DFT results

Sr2PbZrO6 (Fm-3m)
functional: SCAN
average volume per atom: 14.7 A^3/atom

tetragonal Sr2ZrNbO6 (P4/mmm, tetragonal)
functional: SevenNet-l3i5 (machine-learned potential)
Hill shear modulus: 69.78 GPa
modulus of elasticity (Hill average): 182.0 GPa
Poisson's ratio (Voigt–Reuss–Hill average): 0.304
polycrystalline longitudinal sound velocity: 6.824 km/s
vt (polycrystal): 3.622 km/s
θD^el: 497.5 K